Ni2HfGe2 in P4/nmm, (100) surface, 5.6 Å film by r²SCAN+rVV10 → surface formation energy 1.96 J m⁻²
ordered Ba0.75Ca0.25(11-20) surface in P-6m2, 4.2 Å thick by vdW-DF3-opt2 (remark: doubtful: it includes the strain energy of another functional's geometry) → surface formation energy 0.44 J m⁻²